According to r2SCAN on r2SCAN+rVV10 geometries, a surface Al atom (bonded to 3 Al, and to F and N of the adsorbate; 1.1 Å above the adsorbate-free surface's top heavy atom) beside reacted NF3 (split into N (on Al) and 3 × F (on Al)) on adsorbate-free Al(111) (0.91 nm⁻² coverage) (remark: other products may be lower) has an Al Bader charge (ground state) of 1.54 e and a Bader charge on core-ionised Al, counting the hole's positive charge of 0.73 e.
At the r2SCAN on r2SCAN+rVV10 geometries level, a surface Al atom (bonded to 3 O, and to Cl of the adsorbate; 0.2 Å below the adsorbate-free surface's top heavy atom) beside intact adsorbed ZrCl4 on pristine surface of amorphous Al₂O₃ (0.90 nm⁻² coverage) (remark: one small patch, and a learned potential made the glass; at best metastable, as a reacted form is lower) shows an Al Bader charge (ground state) of 2.46 e and a Bader charge on core-ionised Al, counting the hole's positive charge of 2.87 e.
According to DFT (r2SCAN), a complex of a F dopant on an O site and a N dopant on an O site in rhombohedral perovskite LaAlO₃ (in the q = 0 charge state) has a Bader effective charge of an individual Al atom at a distance of 1.4 Å from the defect center of 2.50 e, a mean Bader charge per atom for 2 La atoms lying 2.3 Å from the defect center of 2.13 e, a Bader effective charge of an individual O atom at a distance of 2.3 Å from the defect center of -1.56 e, a Bader effective charge of an individual O atom at a distance of 2.9 Å from the defect center of -1.55 e, a Bader effective charge of an individual Al atom at a distance of 3.0 Å from the defect center of 2.50 e and a Bader effective charge of an individual O atom at a distance of 3.0 Å from the defect center of -1.56 e.